[PBEsol] Ge₇Si₃ in Cm, no. 8, Ge_Si⁰ (site 3 of 3), 30-atom cell: calculated width of the largest electronic gap close to EF = 0.341 eV, calculated highest occupied to lowest unoccupied eigenvalue gap = 0.341 eV
[HSE06+D3(BJ)-ATM] rock-salt InN in Fm-3m: calculated width of the largest electronic gap close to EF = 1.023 eV, calculated highest occupied to lowest unoccupied eigenvalue gap = 1.023 eV [observed: InN (phase not stated): band gap 0.7 eV (298 K, low doping, approximate)]
[mBJ] KO₃Ta in Pm3̄m, no. 221, N_O, 16.7% N (remark: doubtful): calculated width of the largest electronic gap close to EF = 1.054 eV [observed: undoped KO3Ta (perovskite, Pm-3m): band gap 3.5 eV]
[HSEsol] β-NaS in P63/mmc, neutral S vacancy, 32-atom cell: calculated width of the largest electronic gap close to EF = 2.494 eV, calculated highest occupied to lowest unoccupied eigenvalue gap = 2.494 eV